DFT results

CuAgGeS3 (Cm), -2.25% biaxial strain in the (001) plane, other dimensions held by r2SCAN (remark: doubtful: the gap is so narrow that the bands may be crossed or inverted) → calculated energy band gap 0.11 eV
tetragonal lithium orthoniobate (I-42m, #121) by AM05 → calculated energy band gap 5.31 eV